Relaxed structures from a DFT study of Ga on Hf's site next to N on O's site in HfZrO4 (Pc); polar orthorhombic phase, Hf and Zr in alternate (001) planes, on the O site with 2 Hf and 1 Zr at a mean 2.11 Å

They can include metastable forms, forms that only their symmetry keeps from distorting, and reference structures, such as a clean host or a free molecule. Many lattices were held, and may come from another functional. Learned potentials proposed many of the starting structures, and made any amorphous part.

A supercell with the defect (1 Ga, 23 Hf, 1 N, 95 O and 24 Zr atoms, charge +1, net moment 1 μB), relaxed in HSE06:
144
Lattice="-5.2731 -10.1022 5.0861 -5.25 5.0511 -10.1482 5.2808 -5.0511 -10.1641" pbc="T T T"
Zr -0.125 -1.193 -17.776
O -1.4 -4.862 -16.481
O -1.406 0.209 -16.499
O -0.704 -2.174 -15.96
Hf -2.431 -6.222 -15.222
Hf 0.161 -3.841 -15.217
Hf -2.438 -1.167 -15.235
O -3.813 -5.241 -13.961
O -1.192 -4.873 -13.959
O -3.849 -0.205 -13.965
O -1.206 0.188 -13.973
O -4.549 -7.926 -13.423
O -1.91 -7.244 -13.433
O -4.556 -2.896 -13.395
O 0.71 -2.85 -13.426
O -1.923 -2.18 -13.436
Zr -2.78 -8.919 -12.675
Zr -5.412 -6.242 -12.684
Zr -0.165 -6.244 -12.67
Zr -2.773 -3.868 -12.687
Zr 2.499 -3.83 -12.665
Zr -0.158 -1.168 -12.688
Zr -2.804 1.219 -12.68
O -4.042 -10.292 -11.404
O -1.407 -9.945 -11.41
O -4.034 -5.239 -11.4
O 1.226 -5.238 -11.417
O -1.409 -4.879 -11.408
O 3.859 -4.877 -11.414
O -4.014 -0.195 -11.383
O -1.394 0.186 -11.4
O -3.38 -7.897 -10.882
O -6.07 -7.265 -10.883
O -0.732 -7.272 -10.891
O -3.323 -2.851 -10.858
O 1.927 -2.855 -10.891
O -0.709 -2.194 -10.878
O -5.965 -2.183 -10.834
O -3.311 2.183 -10.808
Hf 0.193 -8.931 -10.152
Hf 2.824 -6.246 -10.171
Hf 0.183 -3.881 -10.172
Hf -2.453 -11.283 -10.147
Hf -5.093 -8.924 -10.145
Hf -2.45 -6.235 -10.141
Hf -5.033 -3.851 -10.137
Hf -2.422 -1.168 -10.129
Hf -5.051 1.178 -10.134
O -3.834 -10.276 -8.898
O -1.187 -9.932 -8.901
O 1.444 -5.252 -8.908
O -3.817 -5.233 -8.881
O -1.176 -4.882 -8.893
O 4.069 -4.874 -8.904
O -6.442 -4.839 -8.877
O -3.794 -0.186 -8.85
O -6.442 0.186 -8.879
O -1.172 0.206 -8.879
O -1.92 -12.268 -8.351
O -4.558 -7.918 -8.356
O 0.714 -7.923 -8.361
O -7.174 -7.208 -8.364
O -1.917 -7.242 -8.356
O 3.346 -7.227 -8.353
O 0.768 -2.869 -8.431
O -4.521 -2.858 -8.331
O -7.186 -2.166 -8.318
O -1.833 -2.196 -8.312
O -4.534 2.163 -8.311
Zr 2.498 -3.923 -7.695
Zr -0.047 -1.159 -7.7
Zr -0.142 -11.276 -7.611
Zr -2.781 -8.927 -7.621
Zr 2.484 -8.912 -7.609
Zr -5.405 -6.234 -7.591
Zr -0.147 -6.241 -7.601
Zr -2.751 -3.874 -7.611
Zr -8.049 -3.846 -7.569
Zr -5.412 -1.178 -7.6
Zr -2.759 1.168 -7.574
O -4.036 -10.285 -6.337
O 1.226 -10.284 -6.335
O -1.402 -9.919 -6.339
O -9.3 -5.231 -6.31
O -4.044 -5.208 -6.324
O 1.256 -5.229 -6.34
O -6.67 -4.862 -6.324
O -1.436 -4.925 -6.345
O -4.075 -0.162 -6.295
O -1.394 -0.088 -6.311
N 0.39 -2.63 -5.859
O 1.765 -2.646 -5.918
O -0.721 -12.308 -5.816
O -3.357 -7.907 -5.82
O 1.915 -7.908 -5.794
O -0.71 -7.251 -5.78
O -5.977 -7.236 -5.798
O -8.617 -2.849 -5.782
O -3.219 -2.837 -5.792
O -5.954 -2.195 -5.786
O -3.335 2.163 -5.768
Hf 0.184 -13.978 -5.076
Hf -2.434 -11.284 -5.08
Hf -5.086 -8.916 -5.092
Hf 0.186 -8.93 -5.066
Hf -7.709 -6.224 -5.05
Hf -2.47 -6.247 -5.072
Hf -5.07 -3.873 -5.061
Ga 0.108 -4.316 -4.98
Hf -2.599 -1.109 -4.965
O -3.825 -10.28 -3.821
O -1.201 -9.935 -3.811
O -9.094 -5.231 -3.793
O -3.821 -5.221 -3.804
O -6.441 -4.868 -3.805
O -1.204 -4.917 -3.809
O -3.875 -0.14 -3.771
O -1.224 0.187 -3.814
O -1.916 -12.303 -3.296
O -4.546 -7.912 -3.293
O -7.196 -7.234 -3.25
O -1.927 -7.229 -3.256
O -4.519 -2.829 -3.309
O -1.887 -2.198 -3.337
O 0.734 -2.878 -3.106
Zr -2.788 -8.891 -2.525
Zr -0.146 -6.259 -2.494
Zr -5.424 -6.246 -2.526
Zr -2.771 -3.873 -2.541
Zr -0.143 -1.212 -2.521
O -4.036 -10.23 -1.262
O -1.382 -9.875 -1.252
O -4.055 -5.234 -1.252
O -1.413 -4.869 -1.258
O -6.025 -7.324 -0.756
O -3.357 -7.89 -0.706
O -3.364 -2.854 -0.749
O -0.724 -2.201 -0.693
Hf -2.39 -11.148 0.048
Hf -5.087 -8.931 0.036
Hf -2.453 -6.217 0.018
O -3.837 -10.272 1.279
O -3.833 -5.226 1.271
O -4.572 -7.917 1.806
